Computed values

Within DFT (r2SCAN), FeReO$_{5}$ (P4/n, No. 85) is found to have a volume of 12.9 Å³/atom.
ScLi₂RbSb₂ (No. 164) was studied in DFT (r2SCAN), where its computed band gap equals 0.67 eV.
Within DFT (r2SCAN), Cu3Au-type NbIr$_{3}$ is found to have a density of 18.75 g/cm³, an energy above competing phases of 9 meV/atom, a cohesive energy of 7.63 eV/atom and a states at Fermi level of 0.31 per eV per atom. When NbIr3 (Pm-3m) is measured, the density is 18.8 g/cm³ (L12).
SrMgF4 (Cmc21) was studied in PBE0, where its energy of formation equals -3.88 eV/atom.
BAsO$_{4}$ (I$\bar{4}$2m, No. 121) was studied in r2SCAN+rVV10, where its computed least direct gap equals 4.15 eV.
Within DFT-PBE, Li$_{5}$Cu$_{2}$O$_{4}$(O$_{2}$)$_{2}$ (Amm2, No. 38) is found to have a volume of 9.7 Å³/atom.
Within hybrid DFT (HSE06), LiAs$_{5}$O$_{12}$ (P$\bar{3}$1m, No. 162) is found to have a computed band gap of 4.05 eV.
Within DFT (r2SCAN), YPtIn$_{4}$ (Cmcm, No. 63) is found to have a volume of 23.0 Å³/atom.
Ni$_{3}$Be (Pm$\bar{3}$m, No. 221) was studied in DFT (r2SCAN), where its bulk modulus equals 209 GPa.
IrSeI (P2$_{1}$/c, No. 14) (spin-paired calculation) was studied in optB86b-vdW, where its energy of formation equals 0.03 eV/atom.
Within HSEsol, AgGaSi$_{2}$P$_{4}$ (I$\bar{4}$, No. 82) is found to have a volume of 19.1 Å³/atom.
Within r2SCAN+rVV10, Tl2TeBr6 (P4/mnc) is found to have an energy of formation of -0.69 eV/atom.
Within DFT (r2SCAN), CrRh (P4/mmm) is found to have a density of 9.45 g/cm³, an energy above competing phases of -47 meV/atom, a cohesive energy of 4.61 eV/atom and a states at Fermi level of 1.06 per eV per atom.
EuCdBi2 (I4/mmm) was studied in DFT (r2SCAN), where its volume equals 30.1 Å³/atom.
Mn$_{3}$Os (Cmcm, No. 63) was studied in DFT (r2SCAN), where its volume equals 13.8 Å³/atom.
CrSeI (I41md) was studied in DFT (r2SCAN), where its volume equals 26.6 Å³/atom.